First-principles data

Crystal, Case, Method, Remark, Result
an extra Bi atom in amorphous TaB2, "relaxed from the largest voids, mean over sites", r2SCAN, a learned potential made the glass, Bader charge of Bi at its equilibrium site 0.21 e; V_Bader(Bi) at the energy minimum 20.4 Å^3; magnetic moment of Bi at rest (not at a saddle point) 0 μ_B; separation of the bismuth atom from its closest neighbor in the relaxed state 2.43 Å
clean Si(001)-2×1, "band of the wag of SiH2 bonded to C and Si (mixed with the umbrella of SiH3 bonded to Si; one mode per cell) at the reacting site after the step Si2H6(g) → Si2H5* + H* (at the two atoms of one dimer (bare Si and bare C)), 2.4 nm² cell", rev-vdW-DF2, not checked against measurements; the product may have lower forms, IR intensity per cell with the field normal to the surface 19 km/mol